{"compound": "Ac2O3", "space_group": "P-3m1, No. 164", "method": "DFT (r2SCAN)", "wavenumber of the highest-lying longitudinal polar phonon [cm-1]": 520}
{"compound": "BaTa2O3(PO4)2", "space_group": "R-3m, No. 166", "system": "holes", "method": "r²SCAN + spin-orbit coupling", "thermopower at 300 K for a doping level of 1e+18 cm⁻³ [uV/K]": 744, "thermopower at 300 K for a doping level of 1e+19 cm⁻³ [uV/K]": 546, "thermopower at 300 K for a doping level of 1e+20 cm⁻³ [uV/K]": 348, "thermopower at 300 K for a doping level of 1e+21 cm⁻³ [uV/K]": 150}
{"compound": "Au3In2", "space_group": "P-3m1", "method": "DFT (r2SCAN)", "dω/dP of the highest-frequency phonon [cm-1/GPa]": 5.3, "γ_i of the highest-frequency mode": 3.20, "lowest mode gamma of vibrations at 50 cm-1 or higher": 1.6, "incompressibility [GPa]": 91}
{"compound": "In4P6N12S", "space_group": "Cm", "method": "DFT (r2SCAN)", "remark": "signs depend on the cell's orientation", "piezoelectric strain coefficient d31 [pC/N]": -1.5, "piezoelectric strain coefficient d32 [pC/N]": -2.1, "piezoelectric strain coefficient d33 [pC/N]": 0.1, "piezoelectric strain coefficient d35 [pC/N]": 3.9}